Task: estimate the PBEsol on HSE06 geometries result for the Be_{In} defect in bixbyite In2O3 (charge 0, spin 1/2, on the In site with 6 O at a mean 2.19 Å, about C1 symmetry, nucleus: In with 6 O at 2.11 to 2.25 Å, 2.25 Å from the atom with the most spin) (remark: a lower, rearranged state exists; the isotropic part lacks core polarization).
Answer: A_iso(¹¹⁵In) -65.2 MHz and axial hyperfine parameter b for indium-115 (with A∥ = a + 2b) -2.02 MHz

Q: What does DD-PBE0 on HSE06 geometries give for a nearest-neighbor Se_{P}–V_{P} pair in zinc blende InP (charge +1, spin 1/2, about C1 symmetry, nucleus: In with 3 P at 2.56 to 2.62 Å and 1 In at 3.29 Å, 4.1 Å from the atom with the most spin) (remark: this charge is never the stable one; the isotropic part lacks core polarization)?
A: The A_iso(¹¹⁵In) is 1378 MHz and the axial hyperfine parameter b for indium-115 (with A∥ = a + 2b) is 49.4 MHz.